Calculated properties

Na2SiS3 [Cmc21] by r2SCAN meta-GGA => average volume per atom 24 Å^3/atom